Computed values

Calculations on Zr3SnO8 in P-43m with r2SCAN+rVV10 yield a calculated band gap of 4.64 eV.
Calculations on ilmenite-type CaPbO3 in R-3 with r2SCAN+U yield a net magnetic moment of 0.00 μB per atom.
Calculations on EuLi2SiTe4 in I-42m with r²SCAN yield a volume of 29.6 Å³ per atom.
Calculations on sulvanite NbCu3Se4 in P-43m with r²SCAN yield a mean linear thermal expansion at 300 K in the full quasi-harmonic approximation by r2SCAN of 14.7 10⁻⁶/K and a share of the positive part of the expansion at 300 K that modes with a negative Grüneisen parameter cancel, by r2SCAN of 3 %.